Simulation summary

Within r²SCAN, Pt2Mg(110) (space group No. 227) is found to have an E_surf of 1.28 J/m².